ScCoAgCl6 (space group P-31c, No. 163) | r2SCAN+U | n-type DOS effective mass: 19 m0 | 300 K effective density of conduction-band states NC: 2e+21 cm⁻³ | CB1–CB2 separation within the CBM spin channel: 0.53 eV | hole eff. mass: 2.9 m0 | effective hole mass for density of states calculations: 6.2 m0 | valence band effective density of states Nv at 300 K: 3.9e+20 cm⁻³
YbRbFr2F6 (space group Fm-3m, No. 225) | r²SCAN | n-type DOS effective mass: 23 m0 | 300 K effective density of conduction-band states NC: 2.8e+21 cm⁻³ | CB1–CB2 separation within the CBM spin channel: 3.37 eV | energy of the opposite-spin conduction band minimum above the CBM: 3.39 eV | effective hole mass for density of states calculations: 40 m0 | valence band effective density of states Nv at 300 K: 6.4e+21 cm⁻³
Nd6N3S4Cl (space group Pnma, No. 62) | r²SCAN | n-type DOS effective mass: 1.6 m0 | 300 K effective density of conduction-band states NC: 5e+19 cm⁻³ | energy offset of the second conduction band from the first: 0.00 eV | hole eff. mass: 7.1 m0 | effective hole mass for density of states calculations: 9.1 m0 | valence band effective density of states Nv at 300 K: 6.9e+20 cm⁻³
OsI2F2 (space group Cmmm, No. 65) | r2SCAN+rVV10 | n-type DOS effective mass: 3.9 m0 | 300 K effective density of conduction-band states NC: 1.9e+20 cm⁻³ | CB1–CB2 separation within the CBM spin channel: 0.17 eV | hole eff. mass: 0.65 m0 | effective hole mass for density of states calculations: 0.64 m0 | valence band effective density of states Nv at 300 K: 1.3e+19 cm⁻³
CeLiOSe (space group P4/nmm, No. 129) | r²SCAN | n-type DOS effective mass: 5.2 m0 | 300 K effective density of conduction-band states NC: 3e+20 cm⁻³ | CB1–CB2 separation within the CBM spin channel: 0.00 eV | effective hole mass for density of states calculations: 20 m0 | valence band effective density of states Nv at 300 K: 2.2e+21 cm⁻³ | splitting between the top valence band and the next same-spin band: 0.00 eV
Tb2PmNa3Se6 (space group C2/m, No. 12) | r2SCAN+rVV10 | n-type DOS effective mass: 1.3 m0 | 300 K effective density of conduction-band states NC: 3.6e+19 cm⁻³ | energy offset of the second conduction band from the first: 0.42 eV | hole eff. mass: 0.87 m0 | effective hole mass for density of states calculations: 1.6 m0 | valence band effective density of states Nv at 300 K: 5.2e+19 cm⁻³
PuCd3O6 (space group R-3, No. 148) | r²SCAN | n-type DOS effective mass: 9.8 m0 | 300 K effective density of conduction-band states NC: 7.7e+20 cm⁻³ | CB1–CB2 separation within the CBM spin channel: 0.00 eV | energy of the opposite-spin conduction band minimum above the CBM: 0.21 eV | hole eff. mass: 9.6 m0 | effective hole mass for density of states calculations: 12 m0
ThTlLiS3 (space group Cmcm, No. 63) | r2SCAN+rVV10 | n-type DOS effective mass: 2.0 m0 | 300 K effective density of conduction-band states NC: 7.1e+19 cm⁻³ | energy offset of the second conduction band from the first: 0.00 eV | hole eff. mass: 0.75 m0 | effective hole mass for density of states calculations: 0.70 m0 | valence band effective density of states Nv at 300 K: 1.5e+19 cm⁻³
TiMn2Na2S6 (space group C2/m, No. 12) | r²SCAN | n-type DOS effective mass: 6.4 m0 | 300 K effective density of conduction-band states NC: 4.1e+20 cm⁻³ | CB1–CB2 separation within the CBM spin channel: 0.15 eV | hole eff. mass: 2.9 m0 | effective hole mass for density of states calculations: 6.1 m0 | valence band effective density of states Nv at 300 K: 3.8e+20 cm⁻³
BaLuCuS3 (space group Cmcm) | r²SCAN | n-type DOS effective mass: 0.62 m0 | 300 K effective density of conduction-band states NC: 1.2e+19 cm⁻³ | energy offset of the second conduction band from the first: 0.56 eV | hole eff. mass: 0.95 m0 | effective hole mass for density of states calculations: 1.1 m0 | valence band effective density of states Nv at 300 K: 2.7e+19 cm⁻³
LaBaLiSe3 (space group Cmcm, No. 63) | r2SCAN+rVV10 | n-type DOS effective mass: 0.55 m0 | 300 K effective density of conduction-band states NC: 1e+19 cm⁻³ | energy offset of the second conduction band from the first: 0.48 eV | hole eff. mass: 1.5 m0 | effective hole mass for density of states calculations: 2.2 m0 | valence band effective density of states Nv at 300 K: 8e+19 cm⁻³
K2N3I (space group P4/mbm, No. 127) | r²SCAN | n-type DOS effective mass: 0.84 m0 | 300 K effective density of conduction-band states NC: 1.9e+19 cm⁻³ | energy offset of the second conduction band from the first: 0.30 eV | hole eff. mass: 1.2 m0 | effective hole mass for density of states calculations: 4.2 m0 | valence band effective density of states Nv at 300 K: 2.1e+20 cm⁻³
VTiBa2S6 (space group P-3m1, No. 164) | r²SCAN | n-type DOS effective mass: 3.7 m0 | 300 K effective density of conduction-band states NC: 1.8e+20 cm⁻³ | CB1–CB2 separation within the CBM spin channel: 0.09 eV | hole eff. mass: 1.2 m0 | effective hole mass for density of states calculations: 2.3 m0 | valence band effective density of states Nv at 300 K: 8.6e+19 cm⁻³
Au3Rb7O2 (space group I4/mmm, No. 139) | r²SCAN | n-type DOS effective mass: 1.8 m0 | 300 K effective density of conduction-band states NC: 5.9e+19 cm⁻³ | energy offset of the second conduction band from the first: 0.34 eV | hole eff. mass: 1.6 m0 | effective hole mass for density of states calculations: 6.2 m0 | valence band effective density of states Nv at 300 K: 3.8e+20 cm⁻³
Nd3S2Br5 (space group Pnma, No. 62) | r2SCAN+rVV10 | n-type DOS effective mass: 4.4 m0 | 300 K effective density of conduction-band states NC: 2.3e+20 cm⁻³ | energy offset of the second conduction band from the first: 0.00 eV | hole eff. mass: 2.3 m0 | effective hole mass for density of states calculations: 5.1 m0 | valence band effective density of states Nv at 300 K: 2.9e+20 cm⁻³
FeAl(BO3)2 (space group R-3) | r2SCAN+U | n-type DOS effective mass: 22 m0 | 300 K effective density of conduction-band states NC: 2.7e+21 cm⁻³ | CB1–CB2 separation within the CBM spin channel: 0.00 eV | hole eff. mass: 4.4 m0 | effective hole mass for density of states calculations: 5.8 m0 | valence band effective density of states Nv at 300 K: 3.5e+20 cm⁻³
SrCaSe2 (space group P4/nmm) | r2SCAN+rVV10 | n-type DOS effective mass: 0.87 m0 | 300 K effective density of conduction-band states NC: 2e+19 cm⁻³ | energy offset of the second conduction band from the first: 0.00 eV | hole eff. mass: 0.80 m0 | effective hole mass for density of states calculations: 1.4 m0 | valence band effective density of states Nv at 300 K: 4.4e+19 cm⁻³
CsRh(SO4)2 (space group P-3) | r²SCAN | n-type DOS effective mass: 32 m0 | 300 K effective density of conduction-band states NC: 4.5e+21 cm⁻³ | energy offset of the second conduction band from the first: 0.00 eV | hole eff. mass: 25 m0 | effective hole mass for density of states calculations: 29 m0 | valence band effective density of states Nv at 300 K: 3.9e+21 cm⁻³
C3H10Mn2N2Se2 (space group Cmc21, No. 36) | r2SCAN+rVV10 | n-type DOS effective mass: 3.9 m0 | 300 K effective density of conduction-band states NC: 1.9e+20 cm⁻³ | CB1–CB2 separation within the CBM spin channel: 0.24 eV | hole eff. mass: 8.9 m0 | effective hole mass for density of states calculations: 15 m0 | valence band effective density of states Nv at 300 K: 1.5e+21 cm⁻³
olshanskyite (Ca2[B3O3(OH)6](OH)·3H2O) | r²SCAN | n-type DOS effective mass: 0.56 m0 | 300 K effective density of conduction-band states NC: 1.1e+19 cm⁻³ | energy offset of the second conduction band from the first: 1.42 eV | hole eff. mass: 17 m0 | effective hole mass for density of states calculations: 14 m0 | valence band effective density of states Nv at 300 K: 1.4e+21 cm⁻³
Zr3YF15 (space group P-1, No. 2) | r²SCAN | n-type DOS effective mass: 11 m0 | 300 K effective density of conduction-band states NC: 8.6e+20 cm⁻³ | energy offset of the second conduction band from the first: 0.00 eV | hole eff. mass: 22 m0 | effective hole mass for density of states calculations: 12 m0 | valence band effective density of states Nv at 300 K: 1e+21 cm⁻³
NbI2F2 (space group Immm, No. 71) | r2SCAN+rVV10 | n-type DOS effective mass: 5.8 m0 | 300 K effective density of conduction-band states NC: 3.5e+20 cm⁻³ | energy offset of the second conduction band from the first: 0.15 eV | hole eff. mass: 2.9 m0 | effective hole mass for density of states calculations: 7.0 m0 | valence band effective density of states Nv at 300 K: 4.7e+20 cm⁻³
MnTl2KCl6 (space group P-1, No. 2) | r2SCAN+U+rVV10 | n-type DOS effective mass: 5.1 m0 | 300 K effective density of conduction-band states NC: 2.9e+20 cm⁻³ | CB1–CB2 separation within the CBM spin channel: 3.22 eV | energy of the opposite-spin conduction band minimum above the CBM: 2.43 eV | hole eff. mass: 2.8 m0 | effective hole mass for density of states calculations: 2.9 m0
PuCdCsS3 (space group Cmcm, No. 63) | r2SCAN+rVV10 | n-type DOS effective mass: 4.2 m0 | 300 K effective density of conduction-band states NC: 2.2e+20 cm⁻³ | CB1–CB2 separation within the CBM spin channel: 0.10 eV | energy of the opposite-spin conduction band minimum above the CBM: 1.05 eV | hole eff. mass: 4.3 m0 | effective hole mass for density of states calculations: 3.4 m0
ZrCuKF7 (space group Cmcm, No. 63) | r²SCAN | n-type DOS effective mass: 13 m0 | 300 K effective density of conduction-band states NC: 1.2e+21 cm⁻³ | CB1–CB2 separation within the CBM spin channel: 0.00 eV | effective hole mass for density of states calculations: 21 m0 | valence band effective density of states Nv at 300 K: 2.5e+21 cm⁻³ | splitting between the top valence band and the next same-spin band: 0.00 eV
UAgTl2Br8 (space group P2/m, No. 10) | r2SCAN+U | n-type DOS effective mass: 12 m0 | 300 K effective density of conduction-band states NC: 1e+21 cm⁻³ | CB1–CB2 separation within the CBM spin channel: 0.02 eV | hole eff. mass: 1.6 m0 | effective hole mass for density of states calculations: 1.9 m0 | valence band effective density of states Nv at 300 K: 6.6e+19 cm⁻³
Cu3FeCmTi3O12 (space group R-3, No. 148) | r2SCAN+U | n-type DOS effective mass: 0.87 m0 | 300 K effective density of conduction-band states NC: 2e+19 cm⁻³ | CB1–CB2 separation within the CBM spin channel: 0.15 eV | energy of the opposite-spin conduction band minimum above the CBM: 0.67 eV | hole eff. mass: 1.4 m0 | effective hole mass for density of states calculations: 1.5 m0
CuLa3O2S3 (space group Pnma, No. 62) | r²SCAN | n-type DOS effective mass: 1.8 m0 | 300 K effective density of conduction-band states NC: 6.2e+19 cm⁻³ | energy offset of the second conduction band from the first: 0.00 eV | hole eff. mass: 0.80 m0 | effective hole mass for density of states calculations: 1.2 m0 | valence band effective density of states Nv at 300 K: 3.5e+19 cm⁻³
TiTaV2O6 (space group P1) | r2SCAN+U | n-type DOS effective mass: 5.8 m0 | 300 K effective density of conduction-band states NC: 3.5e+20 cm⁻³ | CB1–CB2 separation within the CBM spin channel: 0.05 eV | hole eff. mass: 5.5 m0 | effective hole mass for density of states calculations: 7.2 m0 | valence band effective density of states Nv at 300 K: 4.8e+20 cm⁻³
KCuH2Se2O6Cl (space group P2/c, No. 13) | r²SCAN | n-type DOS effective mass: 13 m0 | 300 K effective density of conduction-band states NC: 1.2e+21 cm⁻³ | CB1–CB2 separation within the CBM spin channel: 2.57 eV | hole eff. mass: 2.3 m0 | effective hole mass for density of states calculations: 6.4 m0 | valence band effective density of states Nv at 300 K: 4.1e+20 cm⁻³
Hf2Ni2GaSb (space group I-42d) | r²SCAN | n-type DOS effective mass: 0.96 m0 | 300 K effective density of conduction-band states NC: 2.4e+19 cm⁻³ | energy offset of the second conduction band from the first: 0.00 eV | hole eff. mass: 0.85 m0 | effective hole mass for density of states calculations: 3.5 m0 | valence band effective density of states Nv at 300 K: 1.6e+20 cm⁻³
Hf(SeO3)2 (space group P21/c) | r²SCAN | n-type DOS effective mass: 1.2 m0 | 300 K effective density of conduction-band states NC: 3.2e+19 cm⁻³ | energy offset of the second conduction band from the first: 0.53 eV | hole eff. mass: 2.7 m0 | effective hole mass for density of states calculations: 3.6 m0 | valence band effective density of states Nv at 300 K: 1.7e+20 cm⁻³